{"formula": "Ni3PtAl4", "sg": "R3", "xc": "r²SCAN", "minimum nickel–aluminum bond distance d_min [Å]": 2.41, "minimum platinum–aluminum bond distance d_min [Å]": 2.49}
{"formula": "UGeSe", "sg": "I4/mmm", "xc": "r²SCAN", "closest Ge–Ge contact distance [Å]": 2.79, "minimum uranium–selenium bond distance d_min [Å]": 2.95}
{"formula": "AgPd4O8", "sg": "C2/m", "xc": "r²SCAN", "minimum palladium–oxygen bond distance d_min [Å]": 2.00, "minimum silver–oxygen bond distance d_min [Å]": 2.32}
{"formula": "Cs2NaBAs2", "sg": "C2/m", "xc": "r2SCAN+rVV10", "minimum boron–arsenic bond distance d_min [Å]": 1.87, "minimum sodium–arsenic bond distance d_min [Å]": 2.96, "minimum cesium–boron bond distance d_min [Å]": 3.41}